With ωB97X-D3(BJ), we obtain for the reactant complex of the gas-phase reaction CH3C(O)OH + cyclo[NHSiH2NHSiH2] → CH3C(O)OSiH2NHSiH2NH2 (singlet; second reactant: a molecular model of a silazane ring of two Si; surface modeled: silicon nitride) a sum of Hirshfeld atomic charges Σq over the fragment from reactant 1 of -0.01 e.
With ωB97X-D3(BJ), we obtain for the Al(CH₃)₂Cl···N₂H₄ precursor complex on the gas-phase protolysis pathway to Al(NH₂NH)(CH₃)Cl + CH₄ (singlet) a S − S(separated reactants) at 298 K and 1 bar of -162.8 J/(mol K) and a sum of Hirshfeld atomic charges Σq over the fragment from reactant 1 of -0.29 e.